First-principles data

orthorhombic ordered Ga0.2Al0.8As (No. 44) by LDA -> bulk elastic modulus 75 GPa
CoNi3Si8 (Cmmm), +1.5% uniaxial strain along [010] by PBEsol -> V/N 12.8 Å³ per atom
orthorhombic HfVTi2O8 (No. 35) by PBEsol -> crystallographic density Dx 5.868 g/cm³, average nearest-neighbor distance 1.941 Å, lattice parameter along the a axis 6.510 Å, unit-cell parameter b 6.576 Å, unit-cell parameter c 5.991 Å, mean distance between the vanadium site and the 6 closest atoms 1.931 Å
half-Heusler TiPtSn (F-43m), +3% biaxial strain in the (001) plane by r2SCAN -> strain energy 21.47 meV/atom, mean in-plane stress (negative in compression) 5.969 GPa